{"formula": "bare Cu(111) surface", "case": "2,2,6,6-tetramethyl-3,5-heptanedione (enol) adsorbed, in-plane cell area 1.48 nm²", "xc": "RPBE//r2SCAN+rVV10", "remark": "not checked against measurements", "molecular adsorption energy, E(surface + molecule) − E(surface) − E(molecule) [eV]": 0.87}
{"formula": "a-TiO2 with a surface OH coverage of 4.1 per nm²", "case": "tetrakis(dimethylamido)titanium adsorbed on a full inhibitor layer of aniline (bound by aniline + OH* → C6H6N* + H2O; 2.7 per nm²), in-plane cell area 1.46 nm²", "xc": "rev-vdW-DF2//r2SCAN+rVV10", "remark": "not checked against measurements; it binds more strongly between the inhibitors; one patch of a glass that a learned potential made", "molecular adsorption energy, E(surface + molecule) − E(surface) − E(molecule) [eV]": -1.03}